First-principles data

With DFT (r2SCAN), we obtain for Zr₁₀GeBi₆ in P3̄1m, no. 162 a density of states at the Fermi energy including spin-orbit interaction of 0.49 per eV per atom. Calculations on Zr₂Co₅GaB₂ in P4/mbm, no. 127 with DFT (r2SCAN) yield a DOS(E_F) of 0.36 per eV per atom. With DFT (r2SCAN), we obtain for CaY3Zn4 in P4/mmm an atomic volume of 22.9 Å3/atom. Calculations on Ni₅Zn₂Ge in I4/mmm, no. 139 with DFT (r2SCAN) yield a CIELAB lightness L* of 81, a CIELAB a* of 1, a CIELAB b* (+ yellow, − blue) of 9 and a C* of 10. With hybrid DFT (HSE06), we obtain for CuRh₂O₄ in I4₁/amd, no. 141 a conduction-band effective mass along the lightest axis of 1.4 m₀, a conduction-band effective mass along the heaviest axis of 5.0 m₀, a density-of-states mass of conduction electrons of 2.6 m₀, a conduction band effective density of states N_c at 300 K of 1e+20 per cm³, a valence-band hole effective mass of 3.0 m₀ and a smallest eigenvalue of the hole effective mass tensor of 2.6 m₀. With DFT (r2SCAN), we obtain for Pd₃Te₄ in C2/m, no. 12 (remark: metallic, and in good metals electrons carry most of the heat) an electronic thermal conductivity from the Wiedemann–Franz law at 300 K of 20 W/mK, a B/G ratio of 3.14, a longitudinal wave speed c_L of 3.64 km s⁻¹, a transverse sound velocity of 1.72 km s⁻¹, a mean sound speed of 1.94 km s⁻¹, a T_Debye of 201 K and a minimum lattice thermal conductivity of 0.48 W/mK. With DFT (r2SCAN), we obtain for Ag5Au4Zn in P-1 a DOS(E_F) of 0.26 per eV per atom. Calculations on V(SO₄)F₃ in Pbcn, no. 60 with r2SCAN+rVV10 yield a convex hull distance ΔE_hull of 106 meV atom⁻¹, an atomization energy per atom of 4.50 eV atom⁻¹ and a crystallographic density D_x of 2.64 g/cm³. Calculations on CaPtSbO₆ in P3̄1c, no. 163 with DFT (r2SCAN) yield an average spin moment m_s per Pt site including the moments it induces of 1 μ_B. With r2SCAN+rVV10, we obtain for Ca₆PtBi₂ in P6̄2m, no. 189 a ρ × λ (worst axis) of 114 ×10⁻¹⁶ Ω m² and a transport spin polarisation of 8 %. With hybrid DFT (HSE06), we obtain for RbHgCrF₆ in P312, no. 149 a maximum magnitude of the atomic-sphere moment μ(Cr) of 2.44 μ_B. With r2SCAN+rVV10, we obtain for Ba₃Sc₂S₆ in I4/mmm, no. 139 an avg. Bader charge (Ba) of 1.51 e, an avg. Bader charge (Sc) of 1.81 e and an avg. Bader charge (S) of -1.36 e.